DFT results

According to SevenNet-l3i5 (machine-learned potential), substitutional aluminum on the mercury site (next to 1 S and 3 Se) in Hg<sub>2</sub>SSe (space group P3m1, #156) (1 in 16) has a substitution energy of -1.7 eV.
According to hybrid DFT (HSE06), YScSi<sub>3</sub>N<sub>4</sub>O<sub>3</sub> (space group Cmm2, #35) (remark: doubtful: it includes the strain energy of another functional's geometry) has a mixing enthalpy with respect to P-421m Y<sub>2</sub>Si<sub>3</sub>N<sub>4</sub>O<sub>3</sub> and P-421m Sc<sub>2</sub>Si<sub>3</sub>N<sub>4</sub>O<sub>3</sub> of 3.305 meV per atom.